First-principles data

Al1 V3 Zr2 [#166] by PBEsol+DMFT -> largest local d moment surviving at long times in the paramagnet 0.510 μ_B, largest unscreened (instantaneous) d-shell local moment 1.984 μ_B, quasiparticle mass enhancement 1.311